First-principles data

Formula  Space group  Case  Functional  Maximum local spin moment [μB]
Co9GdGe4  No. 140  -  PBE+U  6.940
MgO12Sr5V3  No. 157  -  PBE+U  1.020
Cr2Mn2O9Sb2  No. 165  -  r2SCAN meta-GGA  4.470
chromium(III) bromide  -  sheet  DFT-LDA  3.170